DFT results

formula  space group  case  method  remark  result
tetragonal NiRuSi4  #129  m/n superlattice, m = 2, n = 2  DFT-PBEsol  -  density 5.428 g/cm³; mean distance to the nearest neighbour 2.368 Å; lattice constant a 3.818 Å; lattice constant c 11.42 Å; mean distance from Ni to its 8 nearest neighbours 2.334 Å; mean distance from Ru to its 8 nearest neighbours 2.436 Å
orthorhombic Fe2CoNiB4  #26  m/n superlattice, m = 2, n = 2  PET-OMat-S (machine-learned potential)  -  bulk modulus 270 GPa
InGaSSe  -  sheet, two layers, parallel, Se over a hollow  DFT (r2SCAN)  doubtful  electron affinity 4.8 eV
tetragonal NiPtFe2  #123  m/n superlattice, m = 4, n = 4  EAM (force field)  doubtful: it relaxed to a cell whose proportions differ from the given one's by over 8%  volume 12 Å³/atom
Ge2Sb2S5  -  ultrathin sheet, bilayer, one layer rotated by 180°, S over deeper-lying S  PBE0@PBE  -  electron affinity 4.5 eV
TaS2  -  ultrathin sheet  PBE+rVV10L  -  density of states within about 0.2 eV of the Fermi level 0.741 states/eV per atom
YIrMg  Imma  -  r²SCAN+rVV10  -  density of states within about 0.4 eV of the Fermi level 0.526 states/eV per atom
tetragonal MoGeSi  #107  -  DFT (r2SCAN)  doubtful: it includes the strain energy of another functional's geometry  formation energy -0.3 eV/atom
tetragonal LiSbS2  #123  -  vdW-DF-C09  -  computed band gap 0.0 eV
monoclinic HfZrTi2N2  #4  m/n superlattice, m = 2, n = 2  DFT-PBE  -  density of states within about 0.4 eV of the Fermi level 0.522 states/eV per atom
cubic Be4CuMg  #216  -  PW91  -  density of states within about 0.4 eV of the Fermi level 0.213 states/eV per atom
MoSSe  -  ultrathin sheet  vdW-DF-C09  -  formation energy -0.8 eV/atom
WSTe  -  ultrathin sheet, 2L, θ = 180°, S atop W  r²SCAN+D3(BJ)  doubtful: the gap is so narrow that the bands may be crossed or inverted  computed band gap 0.0 eV
CdI2  -  ultrathin sheet, two monolayers in the same orientation, iodine above cadmium  revPBE+D3(BJ)+SOC  -  ionization energy 5.8 eV
GeBi2SeTe3  -  ultrathin sheet, bilayer, twist angle 180°, Se above subsurface Te  DFT-PBEsol  doubtful: it includes the strain energy of another functional's geometry  binding energy of the two layers 0.223 J/m²
HfSe2  -  sheet  DFT (LDA)  -  electron affinity 5.9 eV
hexagonal MoCrAlC  #186  -  PET-OMat-S (machine-learned potential)  -  bulk modulus 175 GPa
tetragonal Al2MnNi  #123  -  PET-OMat-S (machine-learned potential)  -  volume 13 Å³/atom
rhombohedral BaSrCuO2Br  #166  m/n superlattice, m = 2, n = 2  PBE+D3(BJ)  doubtful: it includes the strain energy of another functional's geometry  formation energy -2.1 eV/atom
monoclinic HfZrTi2O8  #3  m/n superlattice, m = 1, n = 1  DFT-PBEsol  -  density 6.103 g/cm³; mean distance to the nearest neighbour 1.953 Å; lattice constant a 4.712 Å; lattice constant b 5.618 Å; lattice constant c 5.072 Å; β of the conventional cell 90.31 °
AlZnFe2Co4  P4/mmm  1 + 1 superlattice  DFT-PBEsol  -  density of states within about 0.4 eV of the Fermi level 0.664 states/eV per atom; spin polarisation near the Fermi level -20.72 %; largest spin moment on one atom 2.695 μB
TiVCrN3  P-3m1  -  PET-OMat-S (machine-learned potential)  -  bulk modulus 261 GPa
trigonal Hg2Zn2SeSTe2  #156  m/n superlattice, m = 1, n = 1  SevenNet-0 (machine-learned potential)  -  bulk modulus 43 GPa
ScSbSeTe2  -  ultrathin sheet  vdW-DF2  doubtful  electron affinity 4.9 eV
tetragonal Pb2HfZrO6  #99  m/n superlattice, m = 2, n = 2  SevenNet-l3i5 (machine-learned potential)  -  formation energy -2.5 eV/atom
hexagonal Pt  #194  -  DFT-PBEsol  -  density of states within about 0.4 eV of the Fermi level 1.598 states/eV per atom
trigonal ZnCdTe2  #156  m/n superlattice, m = 4, n = 4  GLLB-SC  -  computed band gap 1.2 eV
Sb2SeTe2  -  ultrathin sheet, 2L, θ = 180°, Se atop Sb  PET-OMat-S+D3(BJ) (machine-learned potential)  -  binding energy of the two layers 0.385 J/m²
tetragonal NaAgSe  #129  m/n superlattice, m = 1, n = 1  DFT (r2SCAN)  -  hole mass (harmonic mean over directions) 0.394 m_e
trigonal MgCdZn2S4  #156  m/n superlattice, m = 2, n = 2  DFT (LDA)  -  computed band gap 1.4 eV
tetragonal Ba2Cd2BiAsF2  #99  m/n superlattice, m = 1, n = 1  DFT-PBE  -  computed band gap 0.5 eV
Ba2TaSnO6  P4/mmm  -  DFT-PBEsol  -  volume 14 Å³/atom